compound, space group, case, theory, remark, result
monoclinic hafnia, -, "Sr at the Hf position, net spin moment: 0 μB for charge 0, 1 μB for charge -1, metastable defect configuration for charge 0", DD-r2SCAN + one-dimensional multiphonon theory with HSE06 coupling, "one charge is never the lowest (negative U); the host also self-traps holes; other routes probably dominate; such values missed their lab check badly, and real capture can be far faster", hole capture cross section by direct multiphonon emission at 300 K for the defect in charge state -1 5.4e-18 cm²
α-quartz silica, -, "N at the O position, μ_tot(q = +1) = 2 μB, μ_tot(q = 0) = 1 μB", HSE06 + one-dimensional multiphonon theory, "such values missed their lab check badly, and real capture can be far faster", "hole capture cross section by direct multiphonon emission at 300 K for the defect in charge state 0 3.5e-15 cm²; hole capture cross section by direct multiphonon emission at 150 K for the defect in charge state 0 5.4e-15 cm²; hole capture cross section by direct multiphonon emission at 450 K for the defect in charge state 0 2.6e-15 cm²; nonradiative hole capture coefficient at 300 K, direct multiphonon emission, for a centre initially in charge state 0 2e-08 cm³/s; activation energy of the hole capture cross section near 300 K for charge state 0 -0.02 eV"
Si2N2O, Cmc21, "vacancy of Si, net spin 0 μB at charge 0 and 1 μB at charge -1, in a metastable form at charge -1", HSE06 + one-dimensional multiphonon theory, "one charge is never the lowest (negative U); such values missed their lab check badly, and real capture can be far faster", "σn (direct multiphonon, 300 K, q = 0) 1.6e-22 cm²; σn (direct multiphonon, 150 K, q = 0) 1e-22 cm²; σn (direct multiphonon, 450 K, q = 0) 4.9e-22 cm²; electron capture coefficient Cn at 300 K by direct multiphonon capture, initial charge state 0 2.7e-15 cm³/s; Eσ for electron capture near 300 K, initial charge state q = 0 0.05 eV"
ordered Hf0.5Zr0.5O2, Pc, "Ga at the Hf position, μ_tot(q = 0) = 1 μB, μ_tot(q = -1) = 0 μB", HISS + one-dimensional multiphonon theory with HSE06 coupling, "the same atoms are lower as another defect; the host also self-traps holes; near or past the s-wave limit, so it only shows fast capture; such values missed their lab check badly, and real capture can be far faster", hole capture cross section by direct multiphonon emission at 300 K for the defect in charge state -1 3.6e-13 cm²
monoclinic zirconium dioxide, -, "Re at the Zr position, μ_tot(q = +2) = 1 μB, μ_tot(q = +1) = 2 μB", r2SCAN + one-dimensional multiphonon theory with HSE06 coupling, "the host also self-traps holes; such values missed their lab check badly, and real capture can be far faster", hole capture cross section by direct multiphonon emission at 300 K for the defect in charge state +1 5.2e-19 cm²
β-silicon nitride, -, "Sb at the Si position, μ_tot(q = -2) = 1 μB, μ_tot(q = -3) = 0 μB", HSE06 + one-dimensional multiphonon theory, "it has rearranged away from the named sites; one vibration describes it poorly; the repulsion is overstated; depends on where the coupling is taken; such values missed their lab check badly, and real capture can be far faster", "σn (direct multiphonon, 300 K, q = -2) 1.7e-21 cm²; σn (direct multiphonon, 150 K, q = -2) 4.3e-24 cm²; σn (direct multiphonon, 450 K, q = -2) 2.7e-20 cm²; electron capture coefficient Cn at 300 K by direct multiphonon capture, initial charge state -2 2.3e-14 cm³/s; Eσ for electron capture near 300 K, initial charge state q = -2 0.19 eV"
4H-silicon carbide, P63mc, "Au at the Si position, Si_h site, net magnetic moment 2 μB when the charge is +1 and 3 μB when it is 0", r2SCAN + one-dimensional multiphonon theory with HSE06 coupling, "from an extrapolated curve; such values missed their lab check badly, and real capture can be far faster", hole capture cross section by direct multiphonon emission at 300 K for the defect in charge state 0 3.9e-15 cm²
gallium nitride, -, "H-As pair (H_i–As_N), net spin moment: 1 μB for charge 0, 0 μB for charge -1, metastable defect configuration for charge 0", r2SCAN + one-dimensional multiphonon theory with HSE06 coupling, "one charge is never the lowest (negative U); other routes probably dominate; such values missed their lab check badly, and real capture can be far faster", hole capture cross section by direct multiphonon emission at 300 K for the defect in charge state -1 1.4e-17 cm²